- Ir2Si [Pnma, #62], (100)-oriented surface, Ir termination above Ir: DFT (r2SCAN) outer atoms move out from slab middle (Ir) -0.31 Å
- Al4Sr3O9 [P-1, #2], (100)-oriented surface, O termination above Sr, from the bulk band edges: hybrid DFT (HSE06) electron affinity 0.64 eV
- MgWRu2 [Fm-3m], (100) surface, ending in half a plane of Ru over MgW: DFT (r2SCAN) outer atoms move out from slab middle (Ru) -0.23 Å
- Tb16B4Br23 [C2/m, #12], (001)-oriented surface, Br (out of 3 Br) termination above 2 Br (out of 3 Br) and 2 Tb: r²SCAN+rVV10 work function 3.95 eV
- Pt0.746Ir0.254 [Fm-3m, #225], substitutionally disordered alloy: DFT (r2SCAN) mixing energy 50.7 meV/atom, interaction parameter 0.268 eV per shared site, density 21.5 g/cm³, volume above Vegard's law 0.0 %
- mullite-type Al2Ga2Bi2O9, (100)-oriented surface, Bi termination above Ga, from the bulk band edges: hybrid DFT (HSE06) electron affinity 1.51 eV
- Cu2CdGeTe2Se2 [Fmm2], In on Cd's site: hybrid DFT (HSE06) transition level above valence band (+1/0) 0.59 eV, transition level below conduction band (+1/0) 0.02 eV
- ZrS2 [P6_3mc, #186], tantalum atom occupying a zirconium lattice site (Ta_{Zr}): hybrid DFT (HSE06) (remark: further charges may be stable) transition level above valence band (+1/0) 1.37 eV, transition level below conduction band (+1/0) 0.41 eV
- HfAgYS4 [Imma, #74], (011)-oriented surface, half a layer of Y termination above Ag, from the bulk band edges: hybrid DFT (HSE06) ionization energy 4.60 eV
- GaCd2AgSe4 [I-42m, #121], silver vacancy (V_{Ag}), optimal growth conditions for forming the defect: r²SCAN+rVV10 with HSE06 band edges formation energy with Fermi level in mid gap 0.38 eV
- AlPt2Ti2Sb [I-42d, #122], (001)-oriented surface, half a layer of Pt termination above Ti2AlSb, from the bulk band edges: hybrid DFT (HSE06) electron affinity 3.42 eV
- Sn2Mg6Ge [Immm, #71], (001)-oriented surface, half a layer of Mg2Ge termination above Mg2Sn: DFT (r2SCAN) surface energy 0.74 J/m2
- sinoite (Si2ON2), tin atom occupying a silicon lattice site (Sn_{Si}), optimal growth conditions for forming the defect: r²SCAN with HSE06 band edges formation energy with Fermi level at valence band top (charge +1) 2.63 eV, formation energy with Fermi level at valence band top (charge 0) 3.05 eV, formation energy with Fermi level at valence band top (charge -1) 8.05 eV, formation energy with Fermi level at valence band top (charge -2) 12.52 eV, formation energy with Fermi level at valence band top (charge -3) 19.25 eV, formation energy with Fermi level at valence band top (charge -4) 25.93 eV
- InAuS [P2_1/c, #14], indium on the sulfur site (In_{S}): r²SCAN with HSE06 band edges (remark: further charges may be stable) transition level above valence band (+3/+2) 0.69 eV, transition level below conduction band (+3/+2) 0.69 eV, transition level above valence band (+2/+1) 0.80 eV, transition level below conduction band (+2/+1) 0.58 eV, transition level above valence band (+1/0) 1.05 eV, transition level below conduction band (+1/0) 0.34 eV
- YbEuH2I2 [P4mm, #99]: r²SCAN+rVV10 nearest neighbours (Yb–H) 2.34 Å, nearest neighbours (Eu–H) 2.41 Å, nearest neighbours (Yb–I) 3.24 Å, nearest neighbours (Eu–I) 3.28 Å
- bcc Cr: DFT (r2SCAN) energy of formation 0.00 eV/atom
- MgSnF4 [P-1], (1-10) surface, ending in half a plane of Sn2F2 over F, from the bulk band edges: hybrid DFT (HSE06) electron affinity 2.04 eV
- CdMgGe2As4 [I-4, #82], cadmium vacancy (V_{Cd}): r²SCAN+rVV10 with HSE06 band edges (remark: further charges may be stable) unpaired electrons (charge +2) 0.00, unpaired electrons (charge -1) 1, unpaired electrons (charge -2) 0.00
- HgAg2GeS4 [I-42m, #121], mercury on the silver site (Hg_{Ag}), optimal growth conditions for forming the defect: r²SCAN with HSE06 band edges formation energy with Fermi level at valence band top (charge +1) -0.69 eV, formation energy with Fermi level at valence band top (charge 0) 0.53 eV, formation energy with Fermi level at valence band top (charge -1) 2.52 eV
- Bi4Mg5Ba [P-3m1, #164], potassium atom occupying a barium lattice site (K_{Ba}): r²SCAN+rVV10 with HSE06 band edges transition level above valence band (0/-1) 0.01 eV, transition level below conduction band (0/-1) 0.58 eV
- laihunite (Fe3Si2O8), (100)-oriented surface, O termination above FeSiO2: r²SCAN+U tensile surface stress averaged over directions 0.7 N/m
- PdBaS2 [Cmcm, #63], barium vacancy (V_{Ba}), optimal growth conditions for forming the defect: r²SCAN+rVV10 with HSE06 band edges formation energy with Fermi level in mid gap 1.98 eV
- NbAc3O6Cl3 [P2_1/m, #11]: DFT (r2SCAN) nearest neighbours (Nb–O) 1.97 Å, nearest neighbours (Ac–O) 2.51 Å, nearest neighbours (Ac–Cl) 3.01 Å
- VMgBiO5 [P2_1/c, #14], (10-2)-oriented surface, O termination above BiO, O, V, Mg and O: DFT (r2SCAN) calculated gap at face 3.47 eV
- Ir3Ba2O9 [I23, #197], (111)-oriented surface, Ba (out of BaO3) termination above 3 O: DFT (r2SCAN) work function 3.40 eV
- orthorhombic Sb2Se3 [Pnma, #62], silicon atom occupying an antimony lattice site (Si_{Sb}), Wyckoff position 4c at (0.36, 0.25, 0.96), growth conditions giving the defect its lowest formation energy: r²SCAN+rVV10 with HSE06 band edges formation energy with Fermi level in mid gap 0.96 eV
- InAgTeS [I2_12_12_1, #24], (101)-oriented surface, Te termination above In, from the bulk band edges: hybrid DFT (HSE06) electron affinity 4.60 eV
- Sr2ZnSbP [P21/m], C on P's site: r²SCAN+rVV10 with HSE06 band edges zero phonon line (electron capture at charge 0) 0.61 eV, relaxation energy (electron capture at charge 0) 0.32 eV, mean phonon energy (electron capture at charge 0) 21 meV, lower bound on the Huang Rhys factor (electron capture at charge 0) 15.2, classical barrier to nonradiative capture (electron capture at charge 0) 0.06 eV
- GeSe2 [Fdd2, #43], germanium vacancy (V_{Ge}), at (0, 0, 0) on Wyckoff site 8a, growth optimized to form this defect: r²SCAN+rVV10 with HSE06 band edges (remark: further charges may be stable; From another starting structure this defect rearranged the whole cell, so a lower form exists, its energies are upper limits, and its levels may be wrong) formation energy with Fermi level at valence band top (charge +2) 0.37 eV, formation energy with Fermi level at valence band top (charge +1) 0.85 eV, formation energy with Fermi level at valence band top (charge 0) 1.37 eV, formation energy with Fermi level at valence band top (charge -1) 3.50 eV, formation energy with Fermi level at valence band top (charge -2) 5.33 eV, formation energy with Fermi level at valence band top (charge -3) 8.28 eV
- CuIn2AsS2 [I-4m2], (101) surface, ending in S over In: DFT (r2SCAN) work function 4.81 eV
- TiAlCe3S7 [P6_3, #173], (10-11)-oriented surface, AlS termination above half a layer of S, half a layer of S and Ce, from the bulk band edges: DFT (r2SCAN) electron affinity 3.61 eV
- HfBaN2 [P4/nmm, #129], carbon atom occupying a nitrogen lattice site (C_{N}), Wyckoff position 2a (0.75, 0.25, 0): r²SCAN with HSE06 band edges (remark: further charges may be stable) unpaired electrons (charge 0) 1, unpaired electrons (charge -1) 0.00